Relaxed structures from a DFT study of Mo on Al's site near the interface of amorphous Al2O3 on monolayer MoS2

They can include metastable forms and reference structures, such as a clean host or a free molecule. Learned potentials proposed many of the starting structures, and made any amorphous part.

A periodic cell (Al59H8Mo17O94S32, charge -1), relaxed in HSE06+D3(BJ):
210
Lattice="12.6898 0 0 0 10.9897 0 0 0 19.6064" pbc="T T T"
S 1.135 1.325 1.721
S 4.303 1.32 1.694
S 7.467 1.332 1.691
S 10.644 1.344 1.678
S 2.739 4.099 1.706
S 5.88 4.077 1.703
S 9.055 4.084 1.672
S 12.241 4.106 1.67
S 7.454 6.832 1.706
S 10.641 6.842 1.675
S 1.138 6.851 1.708
S 2.717 9.556 1.72
S 5.888 9.574 1.706
S 9.051 9.583 1.679
S 12.236 9.564 1.718
S 4.305 6.828 1.78
Mo 2.721 0.408 3.235
Mo 5.889 0.411 3.239
Mo 9.064 0.421 3.218
Mo 12.216 0.422 3.222
Mo 4.307 3.145 3.24
Mo 1.135 3.183 3.215
Mo 7.479 3.166 3.224
Mo 10.652 3.182 3.21
Mo 9.064 5.912 3.209
Mo 12.232 5.933 3.218
Mo 7.484 8.677 3.236
Mo 10.63 8.673 3.223
Mo 2.679 5.916 3.265
Mo 5.91 5.877 3.272
Mo 1.114 8.659 3.264
Mo 4.325 8.689 3.262
S 1.108 1.347 4.736
S 10.647 1.357 4.747
S 12.246 4.102 4.729
S 7.497 6.833 4.748
S 10.632 6.84 4.739
S 4.297 1.314 4.767
S 7.485 1.337 4.761
S 5.896 4.039 4.779
S 2.707 4.074 4.758
S 9.071 4.088 4.753
S 1.096 6.836 4.801
S 2.714 9.572 4.779
S 5.91 9.588 4.799
S 9.063 9.592 4.767
S 12.205 9.592 4.771
S 4.345 6.758 5.037
H 1.895 10.893 6.535
H 8.247 6.939 6.717
H 8.597 1.49 6.908
H 2.964 2.44 7.293
O 11.129 3.557 7.287
Mo 4.225 6.59 7.319
O 2.01 2.729 7.381
O 2.001 0.036 7.481
O 9.115 1.588 7.712
O 11.384 6.547 7.726
O 8.444 6.913 7.671
O 10.469 9.178 7.697
O 12.108 0.733 7.802
O 4.556 2.207 7.755
O 3.599 4.839 7.817
O 6.143 5.029 7.81
O 2.959 7.875 7.807
O 0.621 8.873 7.902
Al 10.857 2.025 7.955
O 0.84 5.454 8.041
Al 1.059 1.45 8.246
Al 11.796 4.837 8.183
Al 10.046 7.609 8.209
Al 11.895 9.952 8.224
Al 5.017 3.785 8.342
Al 0.319 7.164 8.265
O 5.719 7.554 8.286
Al 2.007 4.218 8.41
Al 2.402 9.48 8.366
O 4.37 10.119 8.414
Al 6.988 6.325 8.56
Al 5.015 0.792 8.66
O 6.673 1.242 9.109
O 0.313 2.932 9.206
Al 5.291 8.899 9.33
Al 8.422 1.53 9.391
O 2.002 1.188 9.715
O 10.471 2.026 9.71
O 11.345 4.814 9.89
O 9.9 7.287 9.905
O 2.581 3.885 10.029
O 12.665 7.371 9.986
O 11.905 10.067 10.012
O 9.13 0.085 10.141
O 5.173 3.666 10.114
O 2.016 9.694 10.144
O 6.661 9.491 10.241
O 7.376 6.314 10.267
O 4.628 0.821 10.428
O 3.465 6.33 10.512
Al 1.525 2.639 10.61
O 7.851 2.71 10.601
Al 11.607 3.144 10.647
Al 10.879 0.358 10.746
Al 11.299 6.402 10.744
Al 6.013 2.13 10.779
Al 2.958 0.252 10.864
O 4.454 8.731 10.862
Al 0.391 8.905 10.864
Al 3.822 4.722 11.038
Al 8.011 10.185 11.106
O 12.241 1.358 11.345
Al 8.738 7.234 11.316
Al 3.206 7.675 11.542
Al 6.616 5.725 11.736
Al 5.452 10.041 11.735
O 0.382 3.444 11.772
O 8.972 8.917 11.83
O 6.854 0.265 11.999
Al 8.646 3.241 12.045
O 10.386 3.533 12.021
O 2.361 1.805 12.09
O 9.996 6.242 12.067
O 1.54 8.072 12.094
O 12.341 5.823 12.231
O 5.111 5.105 12.293
O 11.836 8.537 12.282
O 3.732 10.527 12.356
O 5.688 2.421 12.546
O 10.373 10.929 12.463
O 7.502 4.437 12.622
O 2.672 4.506 12.591
O 7.529 6.897 12.694
Al 0.485 1.747 12.823
Al 10.743 4.979 13.048
Al 10.363 9.237 13.035
Al 0.809 4.588 13.062
Al 0.241 7.295 13.089
O 8.592 1.917 13.166
O 6.009 9.118 13.164
O 3.779 7.288 13.275
O 1.144 0.18 13.627
Al 10.1 1.181 13.649
Al 6.862 1.367 13.56
Al 2.967 2.854 13.561
Al 5.865 3.935 13.638
Al 2.893 10.979 13.775
Al 3.189 5.736 13.939
O 11.776 1.677 14.049
Al 7.911 5.809 14.04
O 1.246 2.995 14.092
O 1.35 6.026 14.085
Al 4.676 8.536 14.122
O 11.976 4.468 14.274
O 9.422 4.849 14.254
O 4.122 3.995 14.433
O 9.238 8.759 14.437
O 3.478 1.429 14.596
O 11.864 7.273 14.615
O 6.355 5.36 14.749
Al 7.249 9.27 14.711
O 6.711 0.04 14.751
O 6.644 2.73 14.762
O 3.429 9.662 14.846
O 11.473 9.879 14.81
Al 0.031 0.093 14.988
O 9.553 0.558 15.155
Al 12.374 2.953 15.348
O 5.787 8.383 15.456
Al 12.516 5.768 15.622
O 8.273 6.656 15.644
O 3.421 5.983 15.749
Al 9.917 7.259 15.691
Al 12.319 8.507 15.919
Al 9.686 4.466 15.989
O 0.934 9.745 16.028
Al 9.797 9.925 15.966
O 0.295 1.401 16.191
O 10.58 2.938 16.192
Al 4.196 4.451 16.188
Al 3.84 1.559 16.344
O 10.783 5.796 16.339
O 0.452 4.237 16.438
Al 2.646 9.662 16.423
O 8.013 9.752 16.369
Al 6.793 2.874 16.523
Al 6.878 5.624 16.525
Al 6.832 0.147 16.582
Al 9.621 1.516 16.623
O 0.739 7.129 16.557
O 8.113 4.243 16.729
O 10.681 8.484 16.698
O 5.497 1.437 16.815
O 3.129 3.139 16.764
O 5.685 4.21 16.985
Al 2.411 6.739 17.041
O 2.765 0.325 17.14
O 7.928 1.559 17.076
Al 5.343 8.2 17.139
O 3.407 8.271 17.229
O 10.335 0.114 17.418
Al 1.117 0.913 17.643
Al 1.748 3.949 17.574
O 6.111 6.775 17.595
O 5.724 9.907 17.645
H 11.126 10.963 17.969
O 2.394 5.42 18.141
H 5.249 10.336 18.359
O 1.278 2.49 18.515
O 0.104 10.849 18.523
H 0.205 10.426 19.374
H 1.148 2.455 19.473

A periodic cell (Al119H16Mo33O188S64, charge +3), relaxed in HSE06+D3(BJ):
420
Lattice="12.6898 10.9897 0 -12.6898 10.9897 0 0 0 19.6064" pbc="T T T"
S -4.374 4.535 1.547
S 5.144 4.522 1.549
S 0.379 7.284 1.538
S 3.565 7.265 1.53
S 6.73 7.272 1.541
S 5.156 10.02 1.524
S 8.319 10.024 1.544
S 3.562 12.783 1.535
S 6.736 12.779 1.534
S -4.377 15.516 1.55
S 5.144 15.527 1.546
S -2.794 18.277 1.549
S 0.389 18.275 1.546
S 0.356 1.792 1.632
S -1.201 4.534 1.552
S 1.961 4.528 1.563
S -5.962 7.281 1.564
S -2.801 7.29 1.554
S -10.701 10.022 1.586
S -7.539 10.023 1.567
S -4.379 10.025 1.567
S -1.236 10.031 1.577
S 1.979 10.024 1.559
S 11.464 10.029 1.576
S -9.125 12.772 1.563
S -5.961 12.771 1.559
S -2.793 12.772 1.569
S 0.351 12.789 1.616
S 9.905 12.773 1.56
S -1.2 15.524 1.552
S 1.961 15.525 1.564
S 3.568 18.264 1.557
Mo -2.79 3.625 3.091
Mo 0.375 3.637 3.121
Mo 3.558 3.616 3.095
Mo -4.376 6.359 3.092
Mo -1.206 6.37 3.078
Mo 1.972 6.371 3.077
Mo 5.143 6.356 3.081
Mo -9.117 9.097 3.103
Mo -5.957 9.11 3.108
Mo -2.799 9.112 3.112
Mo 0.368 9.107 3.083
Mo 3.577 9.097 3.063
Mo 6.732 9.108 3.078
Mo 9.892 9.114 3.101
Mo 11.471 11.85 3.121
Mo -10.711 11.867 3.106
Mo -7.545 11.858 3.101
Mo -4.382 11.857 3.102
Mo -1.217 11.853 3.12
Mo 1.98 11.871 3.08
Mo 5.147 11.854 3.062
Mo 8.307 11.855 3.081
Mo -5.963 14.604 3.095
Mo -2.788 14.616 3.095
Mo 0.378 14.627 3.118
Mo 3.561 14.606 3.085
Mo 6.728 14.605 3.083
Mo -4.379 17.35 3.081
Mo 5.144 17.345 3.099
Mo -1.2 17.359 3.079
Mo 1.974 17.359 3.091
Mo 0.369 20.097 3.095
S -4.38 4.526 4.63
S 5.142 4.534 4.631
S -1.216 4.565 4.622
S 1.978 4.555 4.634
S -5.957 7.271 4.639
S -2.788 7.272 4.63
S 0.384 7.278 4.617
S 3.562 7.279 4.613
S 6.725 7.279 4.62
S -10.723 10.012 4.605
S -7.543 10.027 4.644
S -1.202 10.017 4.645
S 1.983 10.016 4.57
S 5.145 10.027 4.606
S 8.301 10.028 4.63
S 11.479 10.016 4.647
S -9.124 12.778 4.632
S -5.964 12.778 4.64
S -2.801 12.788 4.636
S 0.393 12.779 4.64
S 3.578 12.765 4.6
S 6.72 12.768 4.616
S 9.88 12.782 4.625
S -4.376 15.526 4.63
S 1.982 15.532 4.636
S 5.145 15.508 4.63
S -1.21 15.554 4.625
S -2.789 18.266 4.615
S 0.384 18.267 4.626
S 3.56 18.257 4.64
S 0.383 1.792 4.65
S -4.379 10.03 4.652
H 2.393 10.494 6.536
H -10.548 10.711 6.606
H -3.94 17.78 6.71
H -4.5 7.032 6.848
H 8.961 12.549 7.042
H -3.369 12.872 7.074
O -1.23 3.397 7.291
H 3.413 13.212 7.333
O 2.434 13.473 7.339
O -1.219 14.498 7.349
H -9.329 13.435 7.44
O 2.386 2.737 7.458
O 2.431 10.671 7.492
O -10.302 10.945 7.512
O -2.098 9.014 7.718
O -0.857 17.579 7.703
O -3.855 17.773 7.671
O -1.971 20.176 7.748
O -1.288 6.396 7.792
O -4.287 6.932 7.784
O -0.224 11.509 7.809
O -7.852 13.041 7.834
O 4.906 12.994 7.828
O -0.218 0.668 7.886
O 0.731 8.646 7.925
O 9.464 12.492 7.854
O -3.024 12.578 7.921
O 0.882 19.889 7.9
O 5.547 10.021 8.046
Al -1.48 1.914 8.064
O 0.974 5.376 8.129
O 3.367 7.75 8.082
Al 1.475 12.168 8.13
O -5.772 15.43 8.098
O 6.715 15.521 8.058
O 3.903 15.687 8.148
Al -0.573 15.875 8.117
O 1.192 16.264 8.114
Al -0.806 4.727 8.228
Al -0.695 9.819 8.228
Al -1.193 13.028 8.238
Al -2.246 18.564 8.224
Al 1.452 1.346 8.256
Al -2.621 7.496 8.29
Al 0.906 18.107 8.317
O 2.802 18.53 8.342
Al -0.521 20.883 8.302
Al 0.287 7.002 8.381
Al 2.348 9.178 8.447
O -8.076 9.858 8.427
Al 5.333 14.574 8.434
O 4.244 5.034 8.471
Al -10.072 9.363 8.478
Al -7.133 14.484 8.518
Al 2.257 14.9 8.469
Al 1.974 4.031 8.619
O -7.084 7.082 8.604
O 6.074 7.143 8.573
Al -5.206 16.96 8.581
Al -5.6 6.043 8.704
Al -7.424 11.554 8.694
Al 5.554 11.618 8.667
Al 3.974 17.321 8.785
O 0.591 13.611 9.041
O -5.74 11.944 9.109
Mo 4.237 6.67 9.23
Al 6.021 8.833 9.153
O 0.659 2.88 9.258
O 7.051 12.243 9.348
Al -7.133 8.675 9.375
Al -4.034 12.34 9.379
O 2.331 11.902 9.645
Al 8.826 12.517 9.551
O -10.306 12.139 9.745
O -1.846 1.971 9.828
O -1.04 15.827 9.851
O -2.379 18.3 9.94
O -1.17 4.701 9.959
O -2.707 7.166 9.994
O -0.645 9.864 10.008
O -1.69 12.899 9.994
O 0.368 18.298 10.016
O 0.057 7.226 10.101
O -0.47 20.992 10.099
O 2.802 3.857 10.162
O 2.304 9.387 10.21
O -10.436 9.667 10.24
O -3.247 10.972 10.182
O 5.353 14.383 10.24
O 2.666 14.528 10.153
O -5.762 9.277 10.258
O 9.514 11.041 10.256
O -7.258 14.11 10.271
O -4.689 17.126 10.253
O -5.197 6.176 10.423
O 4.734 8.331 10.361
O 7.114 9.324 10.396
O 4.96 11.265 10.448
O 2.986 6.631 10.459
O -7.751 11.443 10.5
O 3.716 17.035 10.536
Al 1.537 13.193 10.599
Al 1.777 2.491 10.726
O -4.597 13.459 10.65
Al -0.809 3.118 10.808
Al -1.441 11.25 10.842
O 8.255 13.718 10.752
Al -1.005 14.337 10.762
Al -1.023 17.407 10.781
O 5.31 5.665 10.851
Al -1.334 6.274 10.864
O -7.996 8.491 10.893
Al -9.487 11.115 10.946
Al 3.217 11.056 10.856
Al 11.262 11.29 10.859
Al 6.488 13.112 10.904
Al 0.706 19.809 10.936
Al 4.282 4.221 11.026
Al 0.36 8.76 11.01
Al -6.335 12.683 10.972
Al -4.422 10.057 11.073
Al 3.987 15.319 11.11
Al 8.449 10.123 11.234
Al -3.579 18.179 11.326
O -0.032 1.336 11.429
Al -3.875 7.113 11.428
O 0.241 11.79 11.377
Al -5.781 16.701 11.546
Al 3.231 8.22 11.554
Al 5.881 10.078 11.602
Al 3.494 18.448 11.629
O 0.721 3.466 11.823
Al -7.046 9.862 11.767
O 0.467 14.138 11.79
Al -5.929 5.578 11.897
O -3.589 8.803 11.949
O 9.348 8.837 11.961
O -5.602 11.127 11.982
O 7.257 11.234 12.02
O -2.227 14.599 12.016
O -2.654 6.034 12.136
Al -3.939 14.155 12.094
O 1.868 18.887 12.134
O -1.986 3.428 12.212
O 3.779 9.971 12.236
O 2.695 12.449 12.151
O -10.022 12.686 12.155
O -0.031 16.641 12.218
O -2.33 17.275 12.155
O 1.566 8.193 12.264
O -0.845 8.278 12.341
Al 8.948 14.202 12.255
O -0.497 19.401 12.334
O -0.302 5.686 12.373
O -8.761 10.32 12.403
O 5.258 15.866 12.381
O -2.035 10.788 12.517
O -5.276 15.294 12.548
O 10.751 10.855 12.566
O 5.967 13.236 12.63
O 2.879 15.221 12.603
O 3.701 4.33 12.686
O 7.757 6.799 12.652
O -6.744 13.176 12.744
O 7.683 15.3 12.779
O -5.048 6.779 12.855
Al 0.738 12.454 12.917
Al 0.847 1.647 12.974
O 4.055 7.318 13.037
O 6.228 9.124 13.033
Al -2.204 9.094 13.125
Al 1.029 15.346 13.058
Al -1.758 15.939 13.116
Al 0.586 18.096 13.118
Al 0.88 4.455 13.244
Al -1.776 4.925 13.212
Al 0.403 7.154 13.157
O -6.494 9.002 13.23
O -3.842 12.78 13.162
Al -1.939 20.12 13.155
O 8.895 12.83 13.32
O 4.082 18.037 13.274
Al 3.203 13.627 13.619
Al 3.46 5.808 13.732
O 1.713 5.917 13.748
Al 3.102 10.794 13.677
O -11.301 11.029 13.706
Al -2.381 12.01 13.711
Al -5.506 12.143 13.683
Al 7.173 12.233 13.658
Al -9.287 13.655 13.677
Al -9.569 10.702 13.847
O 1.371 10.962 13.776
Al 10.405 12.076 13.759
Al 6.043 14.742 13.787
Al 4.964 8.496 14.006
O -0.718 12.514 14.047
Al -6.491 14.587 13.957
Al 3.498 16.47 13.956
O 1.636 2.983 14.101
O 1.457 13.759 14.088
Al -4.642 16.756 14.05
O 1.638 16.757 14.103
O -0.61 1.62 14.151
Al -4.633 5.668 14.175
Al -7.767 8.294 14.189
O -3.18 15.707 14.206
O -0.52 15.299 14.268
O -3.088 4.726 14.399
O -0.494 4.36 14.477
O 9.514 8.603 14.524
O 3.792 12.173 14.538
O 4.284 14.793 14.542
O -3.267 8.549 14.552
O -8.979 12.12 14.645
O -0.451 18.118 14.621
O -0.516 7.05 14.732
Al -5.212 9.076 14.803
Al 7.604 9.129 14.782
O 3.675 9.51 14.789
O -5.7 10.83 14.842
O 7.042 10.861 14.795
O -8.103 14.464 14.752
O -6.144 16.184 14.751
O -0.957 20.713 14.845
O -9.065 9.368 14.894
O -1.035 9.689 14.881
O -5.526 13.495 14.923
O 6.864 13.547 14.871
O 6.512 16.173 14.862
Al -12.387 10.915 15.086
Al 0.244 10.856 15.088
O -2.953 11.388 15.206
O 6.077 8.245 15.345
O 9.86 11.413 15.255
Al -0.151 13.761 15.355
O 3.71 5.825 15.495
O -6.656 8.194 15.533
Al -0.185 2.793 15.553
Al 0.06 16.588 15.614
O 3.762 16.914 15.693
O -4.272 17.529 15.672
O -4.31 6.479 15.808
Al -2.643 18.143 15.797
Al -0.122 5.592 15.907
Al -2.728 7.146 15.93
Al -0.165 8.305 15.988
Al -2.848 15.311 15.953
Al -0.099 19.292 15.964
Al -2.897 4.315 16.139
O 1.147 9.508 16.079
Al -2.652 9.79 16.057
Al 10.091 9.793 16.065
O 1.172 20.556 16.104
O 0.471 12.21 16.225
O -1.936 13.788 16.16
O 0.542 1.252 16.279
O -1.935 2.811 16.327
Al 4.09 12.32 16.3
O -1.733 16.653 16.253
Al 4.308 4.29 16.356
Al 2.883 9.484 16.356
Al -8.568 12.353 16.353
Al 4.238 15.324 16.425
O -1.819 5.671 16.524
Al -9.799 9.47 16.493
O -4.419 9.566 16.483
O 8.302 9.591 16.455
O 0.615 15.043 16.455
O 0.598 4.072 16.642
Al -5.72 5.417 16.649
O 0.992 6.868 16.647
Al 7.082 10.96 16.643
Al 6.944 13.675 16.638
Al -5.64 16.425 16.571
O 0.997 17.893 16.63
Al -5.596 10.956 16.696
Al 9.829 12.341 16.747
Al -2.854 12.365 16.678
Al -5.654 13.686 16.689
O 3.262 13.814 16.713
Al 2.735 6.551 16.838
O -1.782 8.327 16.805
O -9.399 13.824 16.816
O -4.362 15.112 16.808
O -1.734 19.309 16.75
O -4.453 4.065 16.87
O 5.719 12.215 16.857
O -6.922 12.253 16.873
Al 5.577 8.046 17.032
O -6.801 15.032 17.048
Al 2.707 17.557 16.972
O 3.664 8.078 17.101
O 2.996 11.102 17.102
O 5.795 14.99 17.076
Al -7.131 8.028 17.219
O -9.642 11.109 17.189
O -4.509 12.372 17.242
O 8.137 12.375 17.17
O -9.055 8.093 17.319
O -2.074 10.976 17.437
O 10.598 10.952 17.521
Al 1.931 14.656 17.522
Al 2.008 3.712 17.618
O 6.272 6.623 17.566
O 5.952 9.715 17.61
Al 1.377 11.714 17.635
O -6.446 6.58 17.724
O -6.731 9.731 17.719
Al -11.25 11.748 17.701
O 3.017 5.116 17.78
O 2.912 16.046 17.842
H -1.312 10.82 18.027
H 11.387 10.82 18.081
H 5.455 10.119 18.326
H -7.213 10.153 18.434
O 1.503 13.273 18.545
O 1.559 2.315 18.624
O -12.312 10.746 18.602
O 0.351 10.701 18.562
H 0.634 10.119 19.264
H 0.645 21.135 19.294
H 0.972 2.312 19.401
H 0.956 13.274 19.352
